Relaxed structures from a DFT study of Hf on Si's site at the 90° Shockley partial in Si (Fd-3m)

They can include metastable forms and reference structures, such as a clean host or a free molecule. Learned potentials proposed many of the starting structures, and made any amorphous part.

The defect in the dipole's cell (HfSi575, charge -2), relaxed in r2SCAN:
576
Lattice="18.8433 -18.9121 -0.0004 21.0148 18.9121 -0.0003 0 0 15.3992" pbc="T T T"
Si 16.564 -15.353 0.038
Si 16.463 -12.994 0.017
Si 23.088 -12.991 0.04
Si 18.676 -12.204 0.023
Si 25.259 -12.152 0.042
Si 11.929 -9.863 0.013
Si 25.229 -9.818 0.003
Si 7.475 -6.669 0.037
Si 9.704 -5.797 0.035
Si 31.825 -2.917 0.028
Si 35.742 0.4 0.046
Si 35.372 2.753 0.028
Si 30.735 3.358 0.015
Si 30.721 5.774 0.016
Si 32.951 6.649 0.018
Si 26.231 6.656 0.006
Si 26.256 9.04 0.014
Si 28.496 9.843 0.021
Si 21.756 12.204 0.014
Si 17.345 12.998 0
Si 23.972 12.992 0.032
Si 17.255 15.349 0.016
Si 19.433 16.156 0.036
Si 21.014 -16.154 0.069
Si 9.695 -3.379 0.059
Si 5.074 -2.754 0.083
Si 37.985 -0.394 0.066
Si 2.497 0.4 0.129
Si 8.649 2.901 0.127
Si 4.346 3.567 0.086
Si 23.878 15.352 0.058
Si 31.464 -0.621 0.206
Si 4.75 -0.396 0.225
Si 9.092 0.621 0.523
Si 29.387 -0.464 1.396
Si 11.355 0.631 1.429
Si 15.731 -0.396 1.716
Si 13.143 -3.479 1.827
Si 15.441 -2.744 1.835
Si 22.446 -0.394 1.848
Si 17.989 0.393 1.801
Si 18.28 2.742 1.841
Si 11.774 2.913 1.791
Si 13.986 3.605 1.817
Si 13.106 -13.02 1.943
Si 15.328 -12.211 1.939
Si 15.299 -9.841 1.916
Si 21.954 -9.839 1.925
Si 28.521 -9.781 1.888
Si 17.528 -9.056 1.914
Si 10.814 -9.038 1.941
Si 24.15 -9.024 1.924
Si 17.558 -6.693 1.883
Si 24.175 -6.678 1.899
Si 30.721 -6.731 1.901
Si 10.825 -6.632 1.948
Si 32.926 -5.984 1.923
Si 13.081 -5.86 1.876
Si 19.79 -5.903 1.889
Si 26.383 -5.889 1.882
Si 19.898 -3.543 1.861
Si 26.459 -3.545 1.879
Si 35.022 -2.767 1.95
Si 22.134 -2.741 1.875
Si 28.661 -2.735 1.891
Si 24.738 0.352 1.887
Si 31.992 2.644 1.943
Si 25.005 2.707 1.896
Si 27.32 3.411 1.928
Si 20.519 3.543 1.868
Si 34.2 3.521 1.949
Si 27.352 5.807 1.92
Si 14.048 5.946 1.857
Si 20.63 5.903 1.886
Si 29.604 6.607 1.941
Si 16.257 6.705 1.868
Si 22.866 6.689 1.904
Si 9.688 6.813 1.873
Si 16.28 9.049 1.89
Si 29.611 9.014 1.943
Si 22.899 9.053 1.92
Si 25.132 9.837 1.936
Si 11.895 9.855 1.889
Si 18.479 9.85 1.905
Si 18.445 12.204 1.924
Si 20.644 12.998 1.94
Si 17.706 -16.144 1.971
Si 19.901 -15.35 1.987
Si 19.794 -12.993 1.954
Si 21.991 -12.195 1.958
Si 6.32 -5.895 1.966
Si 32.891 -3.663 1.953
Si 6.248 -3.521 1.999
Si 8.467 -2.653 2.018
Si 1.44 -0.401 2.045
Si 34.756 -0.406 1.998
Si 32.524 0.311 2.05
Si 39.058 0.41 1.996
Si 5.443 2.769 2.022
Si 7.57 3.667 2.038
Si 7.511 6 1.974
Si 25.108 12.209 1.955
Si 20.547 15.354 1.961
Si 22.743 16.148 1.985
Si 5.812 0.42 2.181
Si 8.089 -0.314 2.378
Si 12.365 -0.306 3.426
Si 14.654 0.407 3.61
Si 12.02 -2.65 3.742
Si 19.083 -0.403 3.726
Si 14.991 2.752 3.733
Si 10.773 3.765 3.741
Si 18.638 -9.849 3.845
Si 20.849 -9.059 3.846
Si 14.174 -9.049 3.837
Si 27.425 -9.022 3.815
Si 14.199 -6.669 3.805
Si 20.874 -6.707 3.818
Si 27.423 -6.697 3.815
Si 29.622 -5.957 3.819
Si 16.451 -5.903 3.803
Si 23.083 -5.912 3.822
Si 23.175 -3.572 3.803
Si 29.66 -3.626 3.823
Si 16.548 -3.54 3.766
Si 18.809 -2.754 3.78
Si 25.379 -2.791 3.807
Si 25.844 -0.509 3.791
Hf 28.598 -0.144 3.841
Si 21.344 0.395 3.759
Si 28.5 2.568 3.839
Si 21.616 2.748 3.787
Si 17.214 3.54 3.763
Si 23.885 3.523 3.805
Si 17.321 5.898 3.793
Si 23.978 5.888 3.823
Si 10.779 6.071 3.784
Si 26.237 6.646 3.837
Si 19.538 6.696 3.809
Si 12.993 6.76 3.785
Si 12.994 9.085 3.807
Si 19.571 9.054 3.83
Si 15.202 9.831 3.821
Si 21.787 9.845 3.844
Si 15.177 12.159 3.841
Si 21.015 -16.152 3.922
Si 16.568 -15.351 3.893
Si 16.465 -12.993 3.87
Si 23.09 -12.988 3.891
Si 18.676 -12.206 3.874
Si 25.26 -12.147 3.892
Si 11.939 -9.851 3.863
Si 25.231 -9.811 3.854
Si 7.475 -6.668 3.886
Si 9.704 -5.798 3.885
Si 9.694 -3.38 3.909
Si 5.073 -2.753 3.935
Si 31.826 -2.842 3.856
Si 31.351 -0.537 3.895
Si 38.025 -0.391 3.928
Si 35.8 0.41 3.913
Si 35.377 2.756 3.885
Si 30.78 3.387 3.864
Si 4.346 3.57 3.937
Si 30.75 5.791 3.862
Si 32.969 6.667 3.868
Si 26.259 9.033 3.854
Si 28.496 9.843 3.868
Si 21.756 12.205 3.865
Si 17.351 12.995 3.852
Si 23.972 12.993 3.88
Si 17.268 15.345 3.873
Si 23.877 15.354 3.909
Si 19.443 16.156 3.89
Si 2.497 0.402 3.99
Si 8.648 2.9 3.976
Si 4.749 -0.395 4.08
Si 9.09 0.621 4.373
Si 11.354 0.631 5.279
Si 15.734 -0.396 5.557
Si 17.994 0.392 5.633
Si 11.774 2.913 5.64
Si 28.52 -9.782 5.734
Si 17.556 -6.695 5.734
Si 30.72 -6.734 5.737
Si 13.081 -5.861 5.725
Si 19.788 -5.904 5.738
Si 26.38 -5.892 5.748
Si 13.144 -3.478 5.676
Si 19.894 -3.544 5.712
Si 26.452 -3.549 5.74
Si 15.442 -2.744 5.683
Si 22.128 -2.742 5.721
Si 22.42 -0.392 5.688
Si 24.696 0.358 5.666
Si 18.282 2.741 5.684
Si 24.995 2.711 5.718
Si 27.306 3.433 5.723
Si 20.521 3.542 5.706
Si 13.986 3.604 5.664
Si 14.049 5.945 5.702
Si 20.631 5.902 5.73
Si 16.258 6.706 5.722
Si 22.868 6.688 5.744
Si 9.688 6.812 5.721
Si 16.28 9.05 5.748
Si 11.896 9.852 5.73
Si 17.705 -16.145 5.827
Si 19.9 -15.351 5.84
Si 13.103 -13.024 5.795
Si 19.793 -12.994 5.806
Si 15.326 -12.214 5.791
Si 21.99 -12.196 5.81
Si 15.297 -9.843 5.767
Si 21.953 -9.841 5.776
Si 17.526 -9.058 5.765
Si 10.814 -9.038 5.791
Si 24.148 -9.026 5.777
Si 24.172 -6.68 5.753
Si 10.825 -6.632 5.798
Si 32.923 -5.979 5.757
Si 6.32 -5.895 5.815
Si 32.884 -3.656 5.765
Si 6.248 -3.521 5.85
Si 35.017 -2.767 5.795
Si 28.655 -2.745 5.752
Si 34.735 -0.408 5.815
Si 32.493 0.299 5.775
Si 31.986 2.64 5.796
Si 34.195 3.517 5.81
Si 27.345 5.821 5.759
Si 7.511 5.999 5.823
Si 29.601 6.608 5.779
Si 29.61 9.014 5.79
Si 22.9 9.052 5.766
Si 25.133 9.836 5.777
Si 18.479 9.851 5.758
Si 18.444 12.205 5.78
Si 25.108 12.208 5.801
Si 20.643 12.998 5.793
Si 20.546 15.354 5.819
Si 22.742 16.148 5.839
Si 8.467 -2.653 5.868
Si 1.437 -0.401 5.909
Si 39.054 0.409 5.873
Si 5.444 2.768 5.873
Si 7.57 3.666 5.888
Si 5.812 0.42 6.034
Si 8.089 -0.314 6.23
Si 29.388 -0.482 6.269
Si 12.371 -0.305 7.275
Si 14.662 0.407 7.457
Si 16.542 -3.544 7.616
Si 18.801 -2.757 7.629
Si 12.023 -2.649 7.592
Si 31.384 -0.624 7.622
Si 19.06 -0.404 7.569
Si 21.308 0.4 7.593
Si 21.606 2.75 7.63
Si 14.993 2.753 7.582
Si 17.218 3.537 7.611
Si 23.875 3.526 7.635
Si 10.774 3.765 7.59
Si 17.323 5.893 7.642
Si 10.78 6.071 7.633
Si 12.996 6.757 7.631
Si 12.996 9.08 7.649
Si 16.559 -15.357 7.746
Si 16.46 -12.997 7.721
Si 23.087 -12.993 7.741
Si 18.673 -12.207 7.726
Si 25.257 -12.155 7.743
Si 11.927 -9.867 7.713
Si 18.638 -9.847 7.695
Si 25.227 -9.821 7.705
Si 14.164 -9.06 7.687
Si 20.851 -9.052 7.696
Si 27.422 -9.041 7.666
Si 7.476 -6.668 7.735
Si 14.192 -6.677 7.655
Si 20.879 -6.695 7.668
Si 27.42 -6.722 7.668
Si 29.624 -6.002 7.668
Si 16.445 -5.908 7.653
Si 23.091 -5.889 7.673
Si 9.705 -5.797 7.735
Si 29.633 -3.687 7.676
Si 23.191 -3.535 7.652
Si 31.805 -2.915 7.688
Si 25.41 -2.743 7.665
Si 25.676 -0.394 7.652
Si 28.36 2.661 7.703
Si 35.365 2.747 7.739
Si 30.717 3.349 7.706
Si 30.713 5.768 7.706
Si 23.973 5.893 7.665
Si 32.945 6.643 7.717
Si 19.54 6.694 7.657
Si 26.228 6.663 7.676
Si 26.255 9.044 7.699
Si 19.572 9.053 7.68
Si 15.196 9.847 7.673
Si 21.789 9.843 7.692
Si 28.496 9.843 7.716
Si 15.161 12.183 7.695
Si 21.757 12.203 7.715
Si 17.342 13.002 7.705
Si 23.972 12.991 7.729
Si 17.25 15.353 7.73
Si 19.428 16.157 7.744
Si 21.014 -16.156 7.774
Si 9.696 -3.379 7.758
Si 5.073 -2.754 7.786
Si 37.967 -0.394 7.785
Si 27.916 0.334 7.846
Si 2.496 0.399 7.849
Si 35.714 0.393 7.778
Si 8.65 2.9 7.826
Si 4.345 3.566 7.788
Si 23.878 15.352 7.76
Si 4.75 -0.396 7.934
Si 9.095 0.621 8.222
Si 11.36 0.632 9.128
Si 15.734 -0.396 9.411
Si 13.144 -3.479 9.527
Si 15.442 -2.744 9.534
Si 22.339 -0.387 9.538
Si 17.993 0.391 9.489
Si 24.57 0.41 9.544
Si 18.282 2.741 9.535
Si 11.776 2.915 9.489
Si 13.989 3.606 9.514
Si 13.081 -13.048 9.644
Si 15.308 -12.228 9.64
Si 15.288 -9.855 9.616
Si 21.945 -9.849 9.626
Si 28.52 -9.791 9.585
Si 17.519 -9.065 9.615
Si 10.812 -9.039 9.64
Si 24.138 -9.038 9.625
Si 30.727 -6.768 9.583
Si 17.55 -6.701 9.583
Si 24.157 -6.695 9.601
Si 10.825 -6.632 9.648
Si 32.907 -5.958 9.621
Si 13.08 -5.861 9.576
Si 19.781 -5.908 9.588
Si 26.359 -5.918 9.59
Si 26.432 -3.582 9.585
Si 32.848 -3.622 9.647
Si 19.886 -3.549 9.561
Si 28.626 -2.825 9.605
Si 22.118 -2.742 9.572
Si 34.986 -2.745 9.646
Si 31.919 2.629 9.639
Si 24.948 2.751 9.581
Si 20.52 3.542 9.556
Si 27.245 3.51 9.604
Si 14.05 5.947 9.553
Si 20.631 5.902 9.581
Si 27.322 5.876 9.618
Si 29.594 6.609 9.633
Si 16.259 6.705 9.569
Si 22.866 6.688 9.592
Si 9.688 6.805 9.571
Si 16.279 9.049 9.592
Si 29.609 9.015 9.641
Si 22.9 9.052 9.615
Si 11.901 9.827 9.578
Si 25.131 9.84 9.627
Si 18.478 9.851 9.607
Si 18.44 12.205 9.627
Si 20.641 12.996 9.642
Si 17.699 -16.15 9.676
Si 19.895 -15.356 9.69
Si 19.788 -13 9.656
Si 21.984 -12.202 9.66
Si 6.321 -5.896 9.665
Si 6.251 -3.522 9.699
Si 8.47 -2.653 9.718
Si 29.006 -0.518 9.717
Si 34.564 -0.4 9.667
Si 32.2 0.253 9.691
Si 39.024 0.401 9.718
Si 5.445 2.766 9.723
Si 34.155 3.486 9.653
Si 7.571 3.663 9.738
Si 7.511 5.995 9.673
Si 25.108 12.21 9.65
Si 20.541 15.353 9.666
Si 22.739 16.144 9.688
Si 1.418 -0.406 9.758
Si 5.818 0.419 9.883
Si 8.095 -0.314 10.079
Si 12.373 -0.304 11.126
Si 14.663 0.409 11.31
Si 12.023 -2.648 11.442
Si 19.053 -0.403 11.434
Si 27.772 0.342 11.438
Si 14.995 2.755 11.433
Si 10.775 3.763 11.44
Si 18.634 -9.851 11.544
Si 14.162 -9.063 11.537
Si 20.847 -9.056 11.546
Si 27.417 -9.049 11.514
Si 14.191 -6.679 11.505
Si 20.873 -6.699 11.518
Si 27.413 -6.733 11.511
Si 29.63 -6.057 11.511
Si 16.444 -5.91 11.503
Si 23.084 -5.895 11.522
Si 29.625 -3.762 11.499
Si 16.542 -3.545 11.467
Si 23.18 -3.542 11.503
Si 18.802 -2.757 11.482
Si 25.394 -2.753 11.502
Si 25.567 -0.398 11.485
Si 21.297 0.406 11.472
Si 28.33 2.654 11.525
Si 21.595 2.756 11.49
Si 17.22 3.537 11.463
Si 23.855 3.546 11.509
Si 17.324 5.894 11.492
Si 23.965 5.908 11.525
Si 10.781 6.069 11.484
Si 19.541 6.692 11.509
Si 26.215 6.688 11.541
Si 12.996 6.757 11.485
Si 12.995 9.08 11.508
Si 19.572 9.051 11.529
Si 15.197 9.84 11.518
Si 21.79 9.839 11.544
Si 15.163 12.173 11.536
Si 21.014 -16.157 11.621
Si 16.549 -15.362 11.59
Si 16.453 -13.002 11.568
Si 23.086 -12.995 11.59
Si 18.667 -12.211 11.574
Si 25.256 -12.159 11.592
Si 11.923 -9.871 11.562
Si 25.222 -9.827 11.553
Si 7.476 -6.667 11.586
Si 9.705 -5.796 11.585
Si 9.697 -3.379 11.608
Si 31.74 -2.856 11.567
Si 5.074 -2.755 11.634
Si 37.925 -0.399 11.625
Si 35.652 0.382 11.604
Si 35.351 2.743 11.581
Si 30.695 3.337 11.563
Si 4.345 3.564 11.636
Si 30.703 5.761 11.563
Si 32.937 6.637 11.566
Si 26.249 9.061 11.556
Si 28.495 9.845 11.568
Si 21.757 12.201 11.564
Si 17.338 13.005 11.55
Si 23.973 12.988 11.58
Si 23.879 15.349 11.608
Si 17.242 15.359 11.568
Si 19.422 16.157 11.589
Si 31.154 -0.576 11.682
Si 2.498 0.398 11.687
Si 8.65 2.899 11.676
Si 4.751 -0.398 11.778
Si 9.097 0.62 12.072
Si 11.36 0.632 12.979
Si 29.007 -0.565 13.123
Si 15.733 -0.396 13.266
Si 11.776 2.914 13.341
Si 28.52 -9.79 13.435
Si 30.724 -6.759 13.449
Si 17.553 -6.699 13.434
Si 24.161 -6.692 13.449
Si 13.081 -5.861 13.425
Si 19.784 -5.906 13.439
Si 26.365 -5.917 13.435
Si 26.434 -3.579 13.424
Si 13.144 -3.479 13.376
Si 19.889 -3.547 13.414
Si 28.644 -2.862 13.406
Si 15.441 -2.744 13.385
Si 22.122 -2.741 13.427
Si 22.352 -0.387 13.413
Si 17.992 0.392 13.352
Si 24.589 0.408 13.431
Si 18.281 2.741 13.391
Si 24.952 2.75 13.437
Si 20.52 3.542 13.421
Si 27.249 3.505 13.447
Si 13.989 3.606 13.366
Si 14.049 5.947 13.407
Si 20.63 5.902 13.437
Si 16.259 6.706 13.419
Si 9.688 6.806 13.422
Si 16.279 9.05 13.441
Si 11.899 9.834 13.44
Si 17.7 -16.149 13.518
Si 19.896 -15.354 13.535
Si 13.088 -13.037 13.493
Si 19.79 -12.998 13.503
Si 15.314 -12.222 13.489
Si 21.986 -12.201 13.508
Si 15.291 -9.85 13.465
Si 21.947 -9.846 13.475
Si 17.521 -9.062 13.464
Si 10.812 -9.039 13.49
Si 24.141 -9.036 13.474
Si 10.825 -6.632 13.498
Si 32.913 -5.97 13.458
Si 6.321 -5.896 13.516
Si 32.856 -3.64 13.469
Si 6.25 -3.522 13.549
Si 34.992 -2.758 13.498
Si 39.031 0.403 13.539
Si 31.945 2.638 13.497
Si 34.171 3.502 13.501
Si 27.324 5.873 13.463
Si 7.511 5.996 13.523
Si 29.594 6.611 13.488
Si 22.866 6.687 13.458
Si 29.609 9.017 13.492
Si 22.899 9.052 13.472
Si 25.131 9.839 13.489
Si 18.478 9.851 13.454
Si 18.44 12.206 13.472
Si 25.108 12.209 13.506
Si 20.641 12.996 13.488
Si 20.543 15.353 13.509
Si 22.74 16.145 13.533
Si 8.469 -2.654 13.567
Si 1.422 -0.405 13.592
Si 34.613 -0.409 13.557
Si 32.305 0.275 13.567
Si 5.445 2.767 13.572
Si 7.57 3.664 13.588
Si 5.817 0.419 13.73
Si 8.093 -0.314 13.927
Si 12.369 -0.305 14.977
Si 28.038 0.318 15.097
Si 14.658 0.408 15.162
Si 16.543 -3.543 15.318
Si 18.802 -2.756 15.334
Si 25.426 -2.738 15.345
Si 12.022 -2.65 15.292
Si 19.064 -0.403 15.294
Si 25.749 -0.394 15.296
Si 21.314 0.398 15.344
Si 21.608 2.749 15.349
Si 28.387 2.657 15.34
Si 14.992 2.753 15.284
Si 17.216 3.538 15.315
Si 10.774 3.765 15.291
Si 17.322 5.895 15.342
Si 10.78 6.071 15.336
Si 12.995 6.759 15.338
Si 18.64 -9.845 15.394
Si 14.166 -9.057 15.387
Si 20.854 -9.049 15.395
Si 27.425 -9.036 15.363
Si 14.194 -6.675 15.355
Si 20.884 -6.692 15.367
Si 27.426 -6.716 15.361
Si 29.63 -5.988 15.368
Si 16.446 -5.907 15.353
Si 23.097 -5.885 15.37
Si 29.646 -3.668 15.371
Si 23.203 -3.53 15.352
Si 23.878 3.524 15.38
Si 23.974 5.891 15.385
Si 19.538 6.695 15.361
Si 12.994 9.083 15.364
Si 19.571 9.054 15.379
Si 15.198 9.843 15.367
Si 21.788 9.844 15.395
Si 15.165 12.176 15.385
